Crystal; System; Theory; Remark; Result
otherwise H-passivated (110) surface of Si; band of the Si-H stretch of SiH bonded to three Si (2 modes per cell) at the reacting site before the step SiH2CH3* → SiH* + CH4(g) (at two bonded surface atoms (Si-SiH2CH3 and Si-H)), 1.3 nm² cell; DFT (PBEsol); -; intensity-weighted band centre (harmonic) 2083 1/cm
amorphous SiO2 with 4.1 OH per nm²; band of the O-H stretch of hydrogen-bonded OH bonded to Si (one mode per cell) at the reacting site after the step O-H* + O-SiH3* → (O)2SiH2* + H2 (earlier: SiH3(NiPr2) binds at O-H and loses NiPr2 as HNiPr2), 1.5 nm² cell; rev-vdW-DF2; "such values missed their lab check in r2SCAN+rVV10; one small patch, and a learned potential made the glass; the product may have lower forms"; vibrational frequency in the harmonic approximation 3534 1/cm